Simulation summary

According to DFT (PBEsol), Oᵢ× in Pd₃Cu₅ [Cmmm, No. 65] (palladium-rich, 32 atoms/cell) has a formation energy of 0.3 eV.